First-principles data

compound, space group, system, theory, result
Al4AsPS3, "P-6m2, #187", -, PET-OMAD-S (machine-learned potential), formation energy -0.49 eV atom⁻¹
Ge3Si3N8, "Pm, #6", "neutral Ge vacancy (site 2 of 3), pure-element reservoirs, 28-atom supercell", PBEsol, formation enthalpy 9.28 eV